Task: estimate the PET-OMAD-S+D3(BJ) (machine-learned potential) result for CdPb$_{2}$I$_{6}$ (space group P-31m).
Answer: energy of formation -0.9 eV per atom